G0W0@r2SCAN + r2SCAN+rVV10 relaxation energies run on monoclinic As2Se3 (P21/c), Sb on Se's site, on the 4e site with 2 As neighbours at a mean 2.45 Å (remark: a charge may not be stable; not converged with the cell's size; not checked against measurements) finished: trap level Et − Ev (3+/+) = 0.00 eV
rev-vdW-DF2 run on dissociation of adsorbed CH2CHCCH into adsorbed CH2CHCC and an adsorbed H atom on Si-terminated PtSi(011) (axes b < a < c) finished: r(C···H) of the scissile bond in the transition structure = 1.61 Å, TS imaginary mode frequency with a frozen slab (absolute value) = 1216 cm⁻¹, q_ads(TS), net Bader charge = -1.50 e, E_ZPE(TS) − E_ZPE(IS) = -0.19 eV
LC-ωPBE-D3(BJ)/SMD//B3LYP-D4 run on Si–Si bond cleavage in SiH2(OH)-Si(SiH3)(GeH3)2 (SiGe cluster model) by H2O in aqueous solution, extra explicit H2O: 3, medium: pure water, mechanism: direct with no adduct (remark: this method missed its lab check; the change with temperature is unreliable) finished: log10 k (Eyring, per bond, k in s⁻¹, 80 °C, pure water) = -2.6, log10 k (Eyring, per bond, k in s⁻¹, 160 °C, pure water) = -1.5
rev-vdW-DF2//r2SCAN+rVV10 run on hydroxylated α-Al2O3(0001), with 15.3 bridging OH per nm², reaction O-H* + O-AlMeCl* → (O)2AlCl* + CH4 (later ligand exchange; following O-H* + AlMe2Cl → O-AlMeCl* + CH4; the grafted Al is bonded to one O and two OH of the surface), 1.37 nm² cell (remark: not checked against measurements) finished: reaction energy to the separated products = -1.28 eV, ΔE(ads. products), pre-desorption reaction energy = -1.45 eV, E_des (product) = 0.17 eV
rev-vdW-DF2 run on the reaction CH3I* → CH3* + I* on Mo(110) finished: r(C···I) of the scissile bond in the transition structure = 2.61 Å, TS imaginary mode frequency with a frozen slab (absolute value) = 195 cm⁻¹, q_ads(TS), net Bader charge = -0.36 e, E_ZPE(TS) − E_ZPE(IS) = -0.06 eV
PBEsol ΔSCF on r2SCAN geometries run on β-Si3N4 (P63/m), Ge on Si's site next to a vacancy of N, charge +1, on the N site with 3 Si at 1.73 to 1.74 Å, atom: Si with 3 N at 1.72 to 1.75 Å, 1.7 Å from the defect (remark: such values missed their lab check; the frozen core may make Si's shifts 10 to 20% too large) finished: Si 2p core-electron binding energy shift (ΔCEBE) relative to the pristine lattice = 0.25 eV
r2SCAN+rVV10//rev-vdW-DF2 run on elementary step CH2CH* + O* → CH2C* + OH* on Ir(211) (remark: the same calculation in rev-vdW-DF2 missed its lab check) finished: Ea relative to separately adsorbed reactants = 1.73 eV
rev-vdW-DF2 run on reaction MoI4* + H* → MoI3* + HI* on Si-terminated Mo5Si3(110) (remark: this method puts whole depositions too far uphill) finished: ΔE_rxn (species adsorbed separately) = -0.37 eV
DFT (r2SCAN) run on a-InGaZnO4, O atom (bonded to 1 In and 2 Ga; 3.06 Å from the defect) at an O vacancy (charge +2; the missing O was bonded to 3 In and 1 Zn; nearest metals In at 2.1 Å, Zn at 2.2 Å, In at 2.4 Å, In at 2.9 Å and Ga at 3.0 Å) (remark: not checked against measurements; a learned potential made the glass; without the cell's charged background, about 0.2 eV higher per unit of positive charge; with the core hole its sign may differ) finished: initial-state contribution to the O 1s binding energy shift from the average over O atoms in the defect-free film = -0.12 eV, change in the atom's initial-state O 1s binding energy on introducing the defect = -0.24 eV
optB88-vdW//r2SCAN+rVV10 run on bare Ru(0001), reaction Hf(NMe2)4 → Hf(NMe2)3* + NMe2* (Hf(NMe2)4 = tetrakis(dimethylamido)hafnium) at a full inhibitor layer of diethyl sulfide (bound by Et2S → C2H5S* + C2H5*; 2.5 per nm²), less one molecule per cell,, 1.57 nm² cell (remark: not checked against measurements; the inhibitors move aside, over an unknown barrier) finished: reaction energy to the adsorbed products, relative to the separated reactants = -0.91 eV
r2SCAN-D4//ωB97X-D3(BJ) run on gaseous Sb(SiH3)2, name: bis(silyl)antimony (remark: not checked against measurements) finished: vertical ionization potential = 8.34 eV, first adiabatic ionization energy = 8.13 eV, EA_v = 1.85 eV, EA_adiab = 2.03 eV, negative-ion vertical detachment energy = 2.16 eV
DFT-PBEsol run on Ni_6/θ-TaN(0001) with 1 ML NH occupying the next N sites, lowest-energy structure found, unreacted with the surface (remark: the same calculation in r2SCAN+rVV10 missed its lab check; a larger cell may hold a lower, longer shape; rests on an intact structure that is metastable against reacting with the surface; the program warned about an electronic state; an idealized termination) finished: binding energy per atom relative to isolated adatoms (positive = bound) = 0.21 eV, dissociation energy for loss of one atom as an isolated adatom = 0.37 eV, energy per atom above the bulk-metal reference = 1.97 eV, mean adsorption energy per atom relative to free atoms (positive = exothermic) = 3.49 eV, E_frag (4 + 2 atoms, fragments adsorbed) = 1.08 eV
PBEsol on r2SCAN+rVV10 geometries run on perovskite-structured SrZrO3, coherent (001) layer, biaxial misfit strain um = +1%, Pnma phase, pseudo-cubic axes ordered a ≤ b (remark: not checked against measurements) finished: average Born effective charge of O along the a axis = -2.81 e, bb component of the Born effective charge tensor averaged over O sites = -2.81 e, mean oxygen Born dynamical charge along c = -2.81 e
ωB97M-V//ωB97X-D3(BJ) run on gas-phase dissociative ionization e⁻ + WO2(OMe) → WO(OMe) + O⁺ + 2 e⁻ (remark: not checked against measurements) finished: thermodynamic threshold energy at 0 K = 20.92 eV
B2GP-PLYP-D3(BJ)//ωB97X-D3(BJ) run on gas-phase electron-impact dissociative ionization e + B(SH)2 → B(SH)⁺ + SH + 2e (remark: not checked against measurements) finished: thermodynamic threshold energy at 0 K = 12.47 eV
hybrid DFT (HSE06) run on ordered Ge0.25Si0.75 (P-4m2, tetragonal), aluminum interstitial, ordered structure, atoms exchanged with the bulk elements (remark: a lower state may be missing; not checked against measurements) finished: formation energy for EF in the middle of the band gap = 2.73 eV, thermodynamically stable charge state at EF = E_VBM + Eg/2 = 1 e, formation energy in the +1 charge state with the Fermi level at the valence band maximum = 2.27 eV
rev-vdW-DF2 run on pristine (101) face of TiO2 in the anatase structure, ordered monolayer of the carboxylic acid C3H6O2 (R-COOH → RCOO* + H*, R = ethyl, H* on a surface anion), coverage 5.17 molecules nm⁻², 2 per surface cell (remark: not checked against measurements; protons moved, so the layer isn't quite the equation's product) finished: per-molecule reaction energy ΔEr (from the uncoated surface and gaseous reactant, ΔEr < 0 favorable) = -1.33 eV, grafting energy per unit area from the vapour onto the ungrafted surface (negative = favourable) = -6.9 eV/nm²
transition-state theory on ωB97M-V//r2SCAN+rVV10 run on amorphous SiO2 with 4.1 OH per nm², carrying the product of O-H* + Mo(NtBu)2(NMe2)2 → O-Mo(NtBu)2(NMe2)* + HNMe2, reaction Mo(NtBu)2(NMe2)* + H2 → MoH(NtBu)2* + HNMe2, 1.45 nm² cell, gas at 10 Pa (remark: not checked against measurements; one patch of a glass that a learned potential made; the slab has a lower form) finished: Ea(from adsorbed state, 250 °C) in the Arrhenius rate law = 1.32 eV, log10 of the first-order rate constant for reaction of the adsorbed species, in s⁻¹, at 250 °C = -2.5, lg(k_rev/s⁻¹), T = 250 °C = -1.2, Arrhenius activation energy for product desorption into the gas phase at 250 °C = 0.90 eV, base-10 logarithm of the product desorption rate constant in s⁻¹ at 250 °C = 8.7, log10 of the reactive uptake coefficient at 250 °C = -15.1
optB88-vdW//r2SCAN+rVV10 run on Cl-terminated Si(100)-(2×1), one Cl per surface dimer atom, MoO2Cl2 adsorbed, slab cell with a surface area of 1.18 nm² (remark: not checked against measurements) finished: molecular adsorption energy (negative if bound) = -0.39 eV
ωB97M-V//ωB97X-D3(BJ) run on reaction GeHBr2⁺(g) → GeBr2⁺(g) + H(g) (remark: not checked against measurements) finished: dissociation energy (T = 0 K) = 3.01 eV
r2SCAN-D4//ωB97X-D3(BJ) run on the gas-phase ion-pair formation e⁻ + Ru(allyl)(CO)2 → Ru(allyl)(CO)⁻ + CO⁺ + e⁻ (remark: not checked against measurements; a ground state's spin is unsure) finished: thermodynamic threshold energy at 0 K = 15.06 eV
rev-vdW-DF2 run on Al(CH3CH(CH2)CH3)(Me-amd) adsorbed on Al/Co-terminated CoAl(110), Me-amd: N,N'-dimethylacetamidinate finished: nearest surface Co distance from adsorbate Al = 2.34 Å, shortest adsorbate-surface Al-Al bond length = 2.93 Å, nearest surface Co distance from adsorbate N = 2.19 Å, maximum Al-C bond length within the adsorbate = 2.44 Å, longest C-C bond length in the adsorbate = 1.53 Å, maximum Al-N bond length within the adsorbate = 2.02 Å
rev-vdW-DF2 run on In in place of one Ni atom in the top plane of the ferromagnetic Ni(111) surface finished: signed vertical distance of In above the clean slab's top atoms = 0.70 Å, In displacement from the ideal lattice site = 0.70 Å, In–Ni nearest-neighbour distance = 2.60 Å, Bader charge of the indium atom = 0.41 e, change in the slab's magnetic moment = -1.8 μB, largest atomic displacement in the host lattice = 0.04 Å
LAK on r2SCAN geometries run on amorphous In-Ga-Zn oxide (In:Ga:Zn = 1:1:2), O atom (bonded to 3 In and 1 Zn at 1.96 to 2.52 Å), defect-free, quenched sample 5 (remark: such values missed their lab check; a learned potential made the glass) finished: ¹⁷O quadrupolar coupling constant C_Q = -1.84 MHz
r2SCAN-D4//ωB97X-D3(BJ) run on the gas-phase dissociative ionization e⁻ + OMCTS → C7H21O4Si4⁺ (SMILES C[Si]1O[Si](C)(C)O[Si](C)(C)O[Si](C)(C)O1) + CH3 + 2 e⁻, parent molecule: octamethylcyclotetrasiloxane (remark: not checked against measurements) finished: thermodynamic threshold energy at 0 K = 9.41 eV
LAK on r2SCAN geometries run on In-Ga-Zn oxide (amorphous, 3:1:2 metal atomic ratio), Ga atom (with a share of the trapped electrons; neighbours O at 1.85, 1.88 and 1.91 Å; nearest metal Zn at 2.72 Å; 1.71 Å from the defect) at an O vacancy (charge 0; the missing O was bonded to 1 In, 1 Ga and 2 Zn; nearest metals Ga at 1.7 Å, Zn at 1.8 Å, Zn at 1.9 Å, In at 2.6 Å and Ga at 3.3 Å) (remark: such values missed their lab check; a learned potential made the glass) finished: ⁷¹Ga quadrupolar coupling constant C_Q = 11.4 MHz, EFG asymmetry parameter η = 0.50
r2SCAN+rVV10//rev-vdW-DF2 run on bond scission of adsorbed SiICH3 that gives CH3* and SiI* on Si-terminated C54-type TiSi2(111) (remark: not checked against measurements) finished: ΔE_rxn (species adsorbed separately) = 0.42 eV
rev-vdW-DF2//r2SCAN+rVV10 run on (111)-oriented CdF2 surface, reaction Cd(CH3)* + F* + Al(CH3)3(g) → Cd(CH3)2* + AlF(CH3)2(g) at a top Cd atom (originally bonded to 7 F), A = 1.50 nm² per surface cell (remark: not checked against measurements; a state may be metastable) finished: ΔE_rxn for the ligand-uptake step = 0.53 eV
RPBE + Boltzmann transport run on breithauptite (nickel antimonide) (remark: the same calculation in r2SCAN missed its lab check) finished: ρph along the a axis at 295 K = 10.0 μΩ cm, electron-phonon resistivity at 295 K along [001] = 12.9 μΩ cm, direction-averaged phonon-limited resistivity at 295 K = 10.8 μΩ cm
ωB97X-D3(BJ) run on reactant complex of the gas-phase reaction Al(CH3CH(CH3)O)(CH3)2 + Si(NH2)4 → Al(CH3)2(NH2) + Si(NH2)3(OCH(CH3)2), singlet; second reactant: a molecular model of an amino group; surface modeled: silicon nitride finished: ΔS(298 K, 1 bar) relative to separated reactants = -202.8 J/(mol K), Hirshfeld partial charge summed over the first reactant's atoms = -0.25 e
HISS run on interstitial F in a non-crystalline In-Ga-Zn mixed oxide (In:Ga:Zn = 4:2:3 by moles of metal), site where it relaxes to a fluoride ion in charge state -1, d(F–Zn) = 2.01, 2.46 Å, d(F–In) = 2.35 Å, EF = E_CBM, μ_F = ½E(F2) (remark: a learned potential made the glass; not checked against measurements; one site in one model) finished: defect formation energy, q = -1 = -3.07 eV
PBEsol (partly with r2SCAN force constants) + T-matrix and Boltzmann transport run on β-silicon carbide, platinum substituting for carbon, net charge +1, 1 unpaired e⁻, 1E20 defects/cc, free-carrier scattering omitted (remark: the same calculation in r2SCAN missed its lab check on dopants that give free carriers; the defect's scattering is probably a little low; leaves out scattering by the defect's spin or reorientation; from a small supercell, whose images affect the defect strongly; rough, as it relaxed to another structure than r2SCAN's; that move may be an artifact of one k-point; rough, as its distortion may be an artifact of one k-point) finished: mean defect scattering rate of 2 THz phonons = 240 ns⁻¹, mean defect scattering rate of 3 THz phonons = 200 ns⁻¹, mean defect scattering rate of 4 THz phonons = 31 ns⁻¹, mean defect scattering rate of 6 THz phonons = 49 ns⁻¹, mean defect scattering rate of 8 THz phonons = 130 ns⁻¹, mean defect scattering rate of 12 THz phonons = 140 ns⁻¹